* t-ZrO₂:Ba (P42/nmc) with 3.12% Ba on the cation sublattice and 1.56% charge-compensating V_O on the O sublattice, in-plane cell vectors of the polar phase's (111) plane scaled by -3% biaxial strain, own orientation of lowest energy, one special quasi-random Zr₃₁BaO₆₃ cell: r²SCAN+rVV10 (remark: the tetragonal cell is distorted, and is tetragonal only on average) cell volume per cation 34.55 Å^3, in-plane film stress, averaged over the two in-plane directions (tensile > 0) -1.0 GPa
* CF₃ on H-terminated Si₀.₅Ge₀.₅(100)-(2×1), with one H per dimer atom, intact molecule, surface coverage 0.82 nm^-2: r²SCAN+rVV10 (remark: not checked against measurements; one random arrangement of the alloy; at best metastable, as a reacted form is lower in r2SCAN+rVV10; a bond of the surface opens) electronic adsorption energy ΔE_ads, exothermic negative -1.00 eV
* amorphous InGaZnO₄, Zn atom (neighbours O at 1.96, 1.96, 2.08 and 2.20 Å; H at 1.75 Å; nearest metal Ga at 2.84 Å; 1.75 Å from the defect) at an O vacancy holding two H (charge +1; as two H on metals; the missing O was bonded to 1 Ga and 2 Zn; nearest metals Zn at 1.7 Å, Zn at 2.6 Å, Ga at 3.5 Å, Zn at 3.5 Å and Zn at 3.5 Å): r2SCAN meta-GGA (remark: a learned potential made the glass; the isotropic part lacks core polarization; this form is never the stable one in HSE06) isotropic ⁶⁷Zn hyperfine coupling constant 30.7 MHz, principal ⁶⁷Zn hyperfine coupling constant of smallest magnitude 17.2 MHz, principal ⁶⁷Zn hyperfine coupling constant of intermediate magnitude 28.7 MHz, ⁶⁷Zn hyperfine principal value (largest in magnitude) 46.1 MHz
* the reaction SiI2OC(CH3)(CHC(CH3)(O))* → acac* + SiI2* on Si-terminated IrSi(011) (axes b < a < c), acac: acetylacetonate: rev-vdW-DF2 (remark: not checked against measurements) ΔE_rxn (species adsorbed separately) 0.03 eV
* clean Si0.25Ge0.75(001)-2×1, strained to the lattice of Si (−3.0%), reaction PH3(g) → PH2* + H* (dissociative adsorption) at the two atoms of one dimer (bare Si and bare Si), 2.36 nm² cell: RPBE//r²SCAN+rVV10 (remark: not checked against measurements; one random arrangement of the alloy) adsorption energy before reaction (negative if bound) -0.58 eV, energy of the product relative to the separated reactants -1.60 eV
* S adatom on freestanding monolayer 1T-ZrS₂: dielectric-dependent range-separated hybrid r²SCAN preferred charge state when the Fermi level lies at the middle of the band gap 0.00 e, largest stable q (signed) 2 e, smallest stable q (signed) -2 e
* W incorporated at one Si lattice site in the surface plane of CoSi(100) with mixed Co–Si termination: rev-vdW-DF2 W height above the topmost atoms of the clean surface 0.12 Å, off-center displacement of W 0.17 Å, shortest W–Co distance 2.38 Å, shortest W–Si distance 2.67 Å, Bader effective charge of W 0.54 e, maximum host-atom displacement Δr_max 0.10 Å
* 1L-GeSe in the SnS-type phase, +4% in-plane biaxial strain, relaxed starting from a polar phase: DFT-LDA (remark: not checked against measurements) valence band edge E_v relative to the vacuum above the top surface -5.041 eV, conduction band edge with respect to the vacuum level above the slab -3.886 eV
* amorphous In-Ga-Zn oxide (In:Ga:Zn = 2:3:1), metal with a share of the trapped electrons at an O vacancy (charge 0): LAK ΔSCF on r²SCAN geometries (remark: not checked against measurements; a learned potential made the glass; some sites may ionize in a larger cell) average In 3d chemical shift at 5 indium sites from the mean indium binding energy in the defect-free film -0.62 eV, lower end of the range of In 3d binding-energy shifts ΔE_b at 5 In sites (zero at the In mean of the film without defects) -1.16 eV, In 3d chemical shift with respect to the average In 3d binding energy in the defect-free film, highest of 5 sites where that atom is indium -0.14 eV, 1-sigma scatter of the In 3d core-electron binding energy shift (ΔCEBE) across 5 sites where the atom concerned is indium 0.43 eV
* single Ru adatom on the W(110) surface whose outermost layer is one-quarter Ti: r²SCAN+rVV10 (remark: the added element's arrangement is assumed) nearest-neighbor Ti distance at the saddle point of the minimum-barrier hop 2.27 Å, height h at the TS of the most favorable hop, above the top atom of the clean surface 1.69 Å, atoms-in-molecules (AIM) charge at the saddle point of the minimum-barrier hop -0.68 e, adatom spin moment magnitude (Hirshfeld) at the lowest-barrier hopping saddle point 0.00 Bohr magnetons
* pseudomorphic W on Au(110), 3 monolayers: r²SCAN+rVV10 vacuum level relative to the Fermi level 4.41 eV, closest film–substrate contact to Au, first film layer 2.91 Å, Bader partial charge per atom in the first layer 0.48 e, magnitude of the Hirshfeld spin moment per top-layer atom 0.00 Bohr magnetons, d-band center of the top layer relative to the Fermi level 0.12 eV
* the gas-phase oxidative addition PtCl2(CO) + SiH4 → PtH(SiH3)Cl2(CO): ωB97X-D3(BJ) ΔS_TS (298 K, 1 bar, singlet, step 2 of 2, vs. separated reactants) -142.5 J/(mol K), zero-point part of the activation enthalpy with respect to the separated reactants in step 2 of the 2-step singlet mechanism 7.5 kJ/mol